Computed values

Crystal; Space group; Method; Result
Zr₆CuBi₂(112̄1); P6̄2m; r2SCAN; surface energy per unit area 1.5 J m-2
CaV₃O₈; C2/m; r2SCAN+U; "shear modulus G 41 GPa; elastic modulus 102 GPa"